Simulation summary

| Crystal | Space group | Theory | Result |
|---|---|---|---|
| TaVC | Cm | r²SCAN+SOC | E<sub>f</sub> -0.58 eV per atom |
| YRh | P6<sub>3</sub>/mmc | DFT (r2SCAN) | near-Fermi-level density of states (DOS, window half-width ≈ 0.2 eV) 0.425 states/eV per atom; average Fermi velocity 4.571 10⁵ m/s; directionally averaged bare plasma frequency 3.587 eV; ω<sub>p</sub> (basal plane) 3.493 eV; Drude plasma frequency for light polarized along c 3.769 eV; product of resistivity and electron mean free path, averaged over directions 19.75 10⁻¹⁶ Ω m² |